DFT results

HSE06+D3(BJ) run on rhombohedral SiGeSb2Se6 (R3, no. 146) finished: hole effective mass mh* harmonically averaged over directions = 0.327 m₀, formation energy referenced to the R-3 phases of SiSbSe3 and GeSbSe3 = -0.985 meV/atom
PBEsol run on monoclinic RbCdInI4Br2 (C2, no. 5) (remark: doubtful) finished: hole effective mass mh* harmonically averaged over directions = 1.938 m₀
r²SCAN run on orthorhombic BaSrCa2Zn2N4 (Amm2, no. 38) finished: hole effective mass mh* harmonically averaged over directions = 0.733 m₀, Voigt–Reuss–Hill shear modulus = 31.15 GPa, aggregate Young's modulus Y (VRH) = 81.49 GPa, formation energy referenced to the I4mm phases of SrCaZnN2 and BaCaZnN2 = 13.40 meV/atom, VRH Poisson's ratio = 0.308, polycrystalline P-wave velocity = 5.068 km s⁻¹
vdW-DF-cx run on triclinic Mg4As7P (P1, no. 1) finished: hole effective mass mh* harmonically averaged over directions = 0.844 m₀
r²SCAN+D3(BJ)-ATM+SOC run on rhombohedral SiSbSe3 (R-3, no. 148) finished: hole effective mass mh* harmonically averaged over directions = 0.564 m₀
rev-vdW-DF2 run on monoclinic NaTaOCl4 (C2/m, no. 12) (remark: doubtful) finished: hole effective mass mh* harmonically averaged over directions = 2.036 m₀
r²SCAN run on monoclinic MgZnBiSbN4 (Pc, no. 7) (remark: doubtful) finished: hole effective mass mh* harmonically averaged over directions = 0.972 m₀
r²SCAN run on rhombohedral Cd2In2O5 (R3m, no. 160) finished: hole effective mass mh* harmonically averaged over directions = 1.990 m₀